Simulation summary

PBE run on uranium boride (UB) (space group #12) (remark: metallic, and in good metals electrons carry most of the heat) finished: Debye mean of the sound speeds = 3.45 km/s, highest sound speed in any direction = 5.91 km/s, lowest sound speed in any direction = 2.69 km/s, acoustic impedance of a polycrystal = 78.6 MRayl, least lattice thermal conductivity at 300 K by Cahill's model = 1.00 W/(m K)